With r²SCAN, we obtain for the (010) surface of MnIr5 (Cmmm) (11.4 Å film) a density of electronic states g(E) within roughly 0.2 eV on either side of the Fermi level of 1.025 states/eV per atom, a spin polarisation near the Fermi level of 22.09 % and a largest on-site spin moment of 3.159 μB.
Calculations on the (010) surface of Y2Ni2Ga (Immm) (13.2 Å film) with HSE yield a density of electronic states g(E) within roughly 0.2 eV on either side of the Fermi level of 0.546 states/eV per atom.
Calculations on a (11-20) slab of rhombohedral intermetallic Co3Ni (R-3m) (3.7 Å thin film) with r²SCAN yield a density of electronic states g(E) within roughly 0.2 eV on either side of the Fermi level of 0.887 states/eV per atom, a spin polarisation near the Fermi level of -71.18 % and a largest on-site spin moment of 2.127 μB.
Calculations on a (001) slab of monoclinic intermetallic AgZn4 (C2/m) (16.5 Å thin film) with HSE (remark: doubtful) yield a density of electronic states g(E) within roughly 0.2 eV on either side of the Fermi level of 0.218 states/eV per atom.
With GGA-PBEsol, we obtain for monoclinic Tl4SSe (C2/m) a density of electronic states g(E) within roughly 0.2 eV on either side of the Fermi level of 0.093 states/eV per atom.
Calculations on a (100) slab of orthorhombic intermetallic VW (Cmmm) (4.6 Å thin film) with r2SCAN+D3(BJ)-ATM yield a density of electronic states g(E) within roughly 0.2 eV on either side of the Fermi level of 1.737 states/eV per atom.
With GGA-PBEsol, we obtain for a thin film exposing the (010) face of Sn3Pd2RhYLa2 (t_film ≈ 13 Å, surface ∥ parent {10-10}_hex, Lu replacing the outermost La) a density of electronic states g(E) within roughly 0.2 eV on either side of the Fermi level of 0.615 states/eV per atom.
With HSE12s, we obtain for alpha-IrV a density of electronic states g(E) within roughly 0.2 eV on either side of the Fermi level of 0.143 states/eV per atom.
With MS-B86bl, we obtain for tetragonal intermetallic Mg4AlSn (P4/mmm) a density of electronic states g(E) within roughly 0.2 eV on either side of the Fermi level of 0.342 states/eV per atom.
Calculations on tetragonal barium palladium indium germanide (BaPd2InGe) (P4/nmm) with GGA-PBEsol yield a density of electronic states g(E) within roughly 0.2 eV on either side of the Fermi level of 0.622 states/eV per atom.
Calculations on a (110) slab of tetragonal intermetallic TiRu2Ni3Al4 (P4mm) (6.3 Å thin film) with r²SCAN yield a density of electronic states g(E) within roughly 0.2 eV on either side of the Fermi level of 0.493 states/eV per atom.
Calculations on a (11-20) slab of beta-uranium disilicide (4.0 Å thin film) with r²SCAN yield a density of electronic states g(E) within roughly 0.2 eV on either side of the Fermi level of 0.939 states/eV per atom, a spin polarisation near the Fermi level of 61.79 % and a largest on-site spin moment of 2.238 μB.
Calculations on a thin film exposing the (110) face of silver zinc telluride (AgZnTe2) (~9 Å thick, outermost Te replaced by S) with GGA-PBEsol (remark: doubtful: the cells may differ in a second way, such as a distortion that only some of them made, so their differences needn't come from the stated change) yield a density of electronic states g(E) within roughly 0.2 eV on either side of the Fermi level of 0.573 states/eV per atom.
With HSE, we obtain for a thin film exposing the (110) face of intermetallic Hf2NbGa (~7 Å thick) a density of electronic states g(E) within roughly 0.2 eV on either side of the Fermi level of 0.785 states/eV per atom.
With LDA, we obtain for a thin film exposing the (110) face of intermetallic WIr (film thickness ~8 Å, {100}-oriented with respect to the parent cubic axes) a density of electronic states g(E) within roughly 0.2 eV on either side of the Fermi level of 0.935 states/eV per atom.
Calculations on a (110) slab of tetragonal intermetallic Ta5W3 (P4/mmm) (6.8 Å thin film) with GGA-PBEsol (remark: doubtful) yield a density of electronic states g(E) within roughly 0.2 eV on either side of the Fermi level of 0.857 states/eV per atom.
With GGA-PBEsol, we obtain for a thin film exposing the (10-10) face of Sc3As2S (thickness ≈ 10 Å, indexed as {211} in the underlying cubic cell, Er substituted for the outermost Sc) a density of electronic states g(E) within roughly 0.2 eV on either side of the Fermi level of 1.276 states/eV per atom, a spin polarisation near the Fermi level of -58.93 % and a largest on-site spin moment of 2.361 μB.
Calculations on RhAg8 (I4/mmm) with vdW-DF2 yield a density of electronic states g(E) within roughly 0.2 eV on either side of the Fermi level of 0.380 states/eV per atom.
Calculations on a (110) slab of cubic intermetallic CaCuBi (F-43m) (9.3 Å thin film) with optB88-vdW yield a density of electronic states g(E) within roughly 0.2 eV on either side of the Fermi level of 0.127 states/eV per atom.
With HSE, we obtain for orthorhombic chromium nitride (Cr4N) (Fdd2) a density of electronic states g(E) within roughly 0.2 eV on either side of the Fermi level of 0.538 states/eV per atom.
With SOGGA, we obtain for a (110) slab of cubic intermetallic TaW2Mo (Fm-3m) (9.0 Å thin film) (remark: doubtful) a density of electronic states g(E) within roughly 0.2 eV on either side of the Fermi level of 0.703 states/eV per atom.
Calculations on orthorhombic scandium zirconium oxide (Sc2ZrO) (Cmmm) with GGA-PBEsol yield a density of electronic states g(E) within roughly 0.2 eV on either side of the Fermi level of 0.946 states/eV per atom, a Fermi velocity averaged over the Fermi surface of 2.881 10⁵ m/s, a Voigt–Reuss–Hill shear modulus of 50.98 GPa, a VRH Young's modulus of 131.2 GPa, a ν_VRH of 0.287 and a polycrystalline longitudinal sound velocity of 5.952 km/s.
Calculations on a (11-20) slab of trigonal scandium hafnium tin carbide (Sc3HfSn2C2) (P3m1) (8.3 Å thin film) with HISS yield a density of electronic states g(E) within roughly 0.2 eV on either side of the Fermi level of 0.252 states/eV per atom.
With GGA-PBEsol, we obtain for the (001) surface of Ru4Ni (Immm) (19.6 Å film) a density of electronic states g(E) within roughly 0.2 eV on either side of the Fermi level of 1.054 states/eV per atom.
With mBEEF, we obtain for a (110) slab of tetragonal intermetallic TaCuZn2 (P4mm) (7.9 Å thin film) a density of electronic states g(E) within roughly 0.2 eV on either side of the Fermi level of 0.533 states/eV per atom.
Calculations on the (010) surface of PuNiC2 (Amm2) (9.0 Å film) with rVV10 yield a density of electronic states g(E) within roughly 0.2 eV on either side of the Fermi level of 1.350 states/eV per atom, a spin polarisation near the Fermi level of 68.06 % and a largest on-site spin moment of 4.572 μB.
Calculations on trigonal intermetallic AgAuCuSn (P3m1) with GGA-PBEsol yield a density of electronic states g(E) within roughly 0.2 eV on either side of the Fermi level of 0.385 states/eV per atom and a Fermi velocity averaged over the Fermi surface of 9.186 10⁵ m/s.
Calculations on a (100) slab of tetragonal zirconium titanium arsenide (ZrTiAs) (I4/mmm) (3.7 Å thin film) with r2SCAN+SOC yield a density of electronic states g(E) within roughly 0.2 eV on either side of the Fermi level of 1.415 states/eV per atom.
With r2SCAN+SOC, we obtain for a (100) slab of tetragonal intermetallic NbRu3 (I4/mmm) (7.7 Å thin film) a density of electronic states g(E) within roughly 0.2 eV on either side of the Fermi level of 1.083 states/eV per atom.
Calculations on a (110) slab of monoclinic AgTeSe4 (P2/c) (11.9 Å thin film) with HSE yield a density of electronic states g(E) within roughly 0.2 eV on either side of the Fermi level of 0.306 states/eV per atom.
With HSE, we obtain for the (110) surface of Sc2RuIr (Fm-3m) (4.5 Å film) a density of electronic states g(E) within roughly 0.2 eV on either side of the Fermi level of 0.683 states/eV per atom.
Calculations on a (010) slab of monoclinic intermetallic Pt7Cu5 (C2/m) (4.0 Å thin film) with r²SCAN yield a density of electronic states g(E) within roughly 0.2 eV on either side of the Fermi level of 1.062 states/eV per atom.